Within r²SCAN ΔSCF on r²SCAN+rVV10 geometries, a C atom (bonded to H and 2 C, and to Al and Ru of the surface; one of 2 alike) of intact adsorbed RuCp2 on bare RuAl(110) surface (adsorbed at an areal density of 1.00/nm²) (remark: its lab check passed, but had no case like this; partly dissociated, with a bond stretched by over 18%; at best metastable, as a reacted form is lower) is found to have a core-level C 1s binding energy (from the Fermi level, calibrated to one measured line) of 284.40 eV.

C on O's site near the interface of amorphous Al2O3 on bixbyite In2O3(001) (0.4 Å into the amorphous Al2O3 from interface 1) was studied in HSE (remark: one site in one model; the defect moves or rebonds away from this site; includes a wider rearrangement of the stack; this method missed its lab check), where its transition level above valence band of bixbyite In2O3 (+6/+4) equals 1.63 eV.